Calculated properties

AlMnLa₃S₇ (P6₃, no. 173)
functional: r2SCAN
isochoric specific heat at 298 K: 0.378 J/(g K)

BiNaF₆ (R3̄, no. 148)
functional: r2SCAN
isochoric specific heat at 298 K: 0.492 J/(g K)